Computed values

optB86b-vdW run on Hf2TiSe4S2 (P-1, triclinic) (remark: doubtful: it includes the strain energy of another functional's geometry) finished: ΔE_mix vs. R-3 Hf2TiSe6 and R-3 Hf2TiS6 = 1.486 meV/atom
DFT (LDA) run on MoAgNi2 (I-4m2, tetragonal) (remark: doubtful: it includes the strain energy of another functional's geometry) finished: E_form = 0.33 eV per atom